At the ωB97M-V//ωB97X-D3(BJ) level, gaseous ZrCp(OH)3 (name: (cyclopentadienyl)trihydroxozirconium) (remark: not checked against measurements) shows a vertical IE of 9.08 eV and an adiabatic ionization potential of 8.21 eV.